Formula & Symmetry & System & Functional & Remark & Result \\
\hline
Ba2ScBiO2Te3 & Cm & - & vdW-DF2 & doubtful & hole mass (harmonic mean over directions) 0.688 m_e \\
Cu2CdSiTe4 & Fmm2 & - & GAM & - & hole mass (harmonic mean over directions) 0.209 m_e \\
Al2SiGeO6 & P31m & - & r²SCAN & - & hole mass (harmonic mean over directions) 0.792 m_e; shear modulus (Hill average) 86.87 GPa; Young's modulus (Hill average) 219.4 GPa; energy of mixing from AlGeO3 and AlSiO3 in the P-31m structure -12.81 meV/atom; Poisson's ratio (Hill average) 0.263; longitudinal speed of sound in a polycrystal 8.524 km/s \\
SrH2S2 & P-3m1 & 2D form, 2L & DFT-LDA & - & hole mass (harmonic mean over directions) 0.760 m_e \\
Po2Bi2S & R-3m & 2D form, 2L & SG4 & - & hole mass (harmonic mean over directions) 0.211 m_e \\
K2PbSSe & P21/m & - & GGA-PBEsol & - & hole mass (harmonic mean over directions) 0.779 m_e; shear modulus (Hill average) 6.78 GPa; Young's modulus (Hill average) 17.69 GPa; Poisson's ratio (Hill average) 0.305; longitudinal speed of sound in a polycrystal 2.549 km/s \\
rubidium gallium phosphide (RbGaP) & C2/m & - & r2SCAN+SOC & - & hole mass (harmonic mean over directions) 0.432 m_e \\
Ba2MgAsSb & Cmc21 & - & GGA-PBEsol & - & hole mass (harmonic mean over directions) 0.308 m_e; shear modulus (Hill average) 17.97 GPa; Young's modulus (Hill average) 45.58 GPa; Poisson's ratio (Hill average) 0.269; longitudinal speed of sound in a polycrystal 3.425 km/s \\
CaS2C2O6F6 & R-3 & 2D form, 1 ML & rVV10 & doubtful & hole mass (harmonic mean over directions) 3.562 m_e \\
strontium indium gallium sulfide (Sr2In3GaS8) & P222 & - & r²SCAN & - & hole mass (harmonic mean over directions) 0.948 m_e; median energy of the optical transitions 6.349 eV; energy of mixing from SrIn2S4 and SrGa2S4 in the I422 structure 7.720 meV/atom \\
GeBiSbTe4 & C2/m & - & r2SCAN+rVV10 & - & hole mass (harmonic mean over directions) 0.108 m_e \\
MgBe2Zn2S5 & R3m & - & r2SCAN+D3(BJ) & - & hole mass (harmonic mean over directions) 0.567 m_e \\
YScGa6Al4N12 & C2 & - & r²SCAN & - & hole mass (harmonic mean over directions) 1.969 m_e; median energy of the optical transitions 7.426 eV; energy of mixing from YGa3Al2N6 and ScGa3Al2N6 in the C222 structure 2.274 meV/atom \\
AlPTe2Se2 & P1 & - & SCAN & doubtful & hole mass (harmonic mean over directions) 0.721 m_e \\
K2PtI3Br & Amm2 & - & TPSS & doubtful & hole mass (harmonic mean over directions) 2.276 m_e \\
HBiSe2O6 & Cc & - & rVV10 & doubtful & hole mass (harmonic mean over directions) 2.228 m_e \\
Tl2PbI4 & C2/m & - & r²SCAN & doubtful & hole mass (harmonic mean over directions) 0.939 m_e \\
CaAl2Te4 & P4/nbm & - & GGA-PBEsol & - & hole mass (harmonic mean over directions) 0.449 m_e; shear modulus (Hill average) 17.22 GPa; Young's modulus (Hill average) 43.54 GPa; elastic constant C11 42.05 GPa; elastic constant C12 24.91 GPa \\
YClBr2 & C2/m & - & rVV10 & - & hole mass (harmonic mean over directions) 1.364 m_e; shear modulus (Hill average) 5.85 GPa; Young's modulus (Hill average) 15.15 GPa; Poisson's ratio (Hill average) 0.295 \\
rubidium bismuth sulfide (Rb3BiS4) & I-43m & - & r²SCAN & - & hole mass (harmonic mean over directions) 2.185 m_e \\
SrPtO3 & R-3 & - & r2SCAN+D3(BJ) & - & hole mass (harmonic mean over directions) 3.762 m_e \\
La2GeI2 & P-3m1 & 2D form, 2L & r2SCAN+rVV10 & doubtful & hole mass (harmonic mean over directions) 0.411 m_e \\
AgC4N3 & Ima2 & - & r2SCAN+D4 & - & hole mass (harmonic mean over directions) 2.100 m_e \\
CaSn3GeO9 & C2 & - & GGA-PBEsol & doubtful & hole mass (harmonic mean over directions) 4.325 m_e \\
Cs4Li4Se3S & Cm & - & GGA-PBEsol & doubtful: it relaxed to a cell whose proportions differ from the given one's by over 8% & hole mass (harmonic mean over directions) 1.195 m_e; energy of mixing from CsLiSe and CsLiS in the Cmcm structure 0.947 meV/atom \\
GeGa2Te4 & I-4 & - & MS1 & - & hole mass (harmonic mean over directions) 0.422 m_e \\
scandium iridium oxide (Sc6IrO12) & R-3 & - & HISS & - & hole mass (harmonic mean over directions) 2.209 m_e; largest spin moment on one atom 1.565 μB \\
AgSCO3F3 & R-3 & 2D form, 2L & PBEsol+D3(BJ) & - & hole mass (harmonic mean over directions) 1.609 m_e \\
LiNbOsSn & F-43m & - & rev-vdW-DF2 & doubtful: the gap is so narrow that the bands may be inverted & hole mass (harmonic mean over directions) 0.486 m_e \\
AgAuIn2O4 & P2/m & - & GGA-PBEsol & - & hole mass (harmonic mean over directions) 0.493 m_e; energy of mixing from AgInO2 and AuInO2 in the R-3m structure -12.33 meV/atom \\
Li3Hg2In3SeS7 & P1 & - & HLE16 & - & hole mass (harmonic mean over directions) 0.911 m_e \\
YMn3Al2Ga2O12 & C2/m & - & r²SCAN & not the ground state; doubtful & hole mass (harmonic mean over directions) 3.674 m_e \\